First-principles data

* interstitial O at the coincidence interface of Si-terminated NiSi2(111) with Ti-terminated TiN(111), one solute atom per 0.88 nm², matched at 7:12 surface cells, rotated by 10.9°, TiN strained by -2.8% and -2.8%: PBEsol (remark: the same calculation in r2SCAN missed its lab check; an idealized interface, with no sites tried inside the TiN; the conductor would break within itself first) change in ideal work of separation per segregant atom, Rice-Wang thermodynamic model, segregant on the TiN fracture surface (negative if embrittling) -2.53 eV
* amorphous indium gallium zinc oxide (In:Ga:Zn = 5:1:3 in atomic ratio) with interstitial oxygen, at a site where it rests at charge 0 as a peroxide ion, with O bonded to Ga at 2.03 Å, Zn at 2.14 Å, In at 2.37 Å, and O bonded to Zn at 2.13 Å, Zn at 2.21 Å, In at 2.31 Å: r2SCAN (remark: a learned potential made the glass; not checked against measurements, and a related check on crystals missed; one site in one model) ε(0/-2) − E_v 0.60 eV
* free-standing (100)-oriented film of polar orthorhombic HfO2 (Pmn21, 7 cation layers thick), clean slab, indexed to a 3.4 × 5.1 × 3.8 Å bulk cell: PBEsol on r²SCAN+rVV10 geometries (remark: not checked against measurements) energy of the parent bulk crystal relative to the bulk monoclinic (P21/c) phase 115.1 meV per cation
* amorphous phase of InGaZnO4 (3 K/ps quench), Zn atom (bonded to 5 O; 3.16 Å from the defect) at an O vacancy holding one H (charge +1; as H on metal; the missing O was bonded to 1 In, 1 Ga and 1 Zn; nearest metals In at 1.7 Å, Ga at 2.1 Å, Zn at 2.2 Å, Zn at 2.8 Å and Ga at 3.0 Å): r2SCAN (remark: such values missed their lab check; a learned potential made the glass) ⁶⁷Zn quadrupole coupling constant (C_Q) 21.7 MHz, EFG asymmetry parameter η 0.44